DFT results

When a complex of a Mg dopant on a Ga site and a Li dopant on a Ga site in wurtzite GaN (space group P63mc) (charge -1, spin 1, about Cs symmetry, nucleus: Ga with 4 N at 1.95 Å, 5.99 Å from the atom with the most spin) is calculated with PBEsol on HSE06 geometries (remark: the isotropic part lacks core polarization), the A_iso(⁶⁹Ga) is -7.41 MHz and the Ga-69 dipolar hyperfine constant A_dip (A∥ = A_iso + 2A_dip) is 0.28 MHz.